W on Hf's site near the interface of monoclinic HfO2(001) on amorphous SiO2, site 1.1 Å inside monoclinic HfO2, counted from interface 2, coordinated to 7 O by r²SCAN (remark: one site in one model; one charge is only metastable; includes a wider rearrangement of the stack; the same calculation in HSE06 missed its lab check) => transition level above valence band of monoclinic HfO2 (-2/-3) 4.99 eV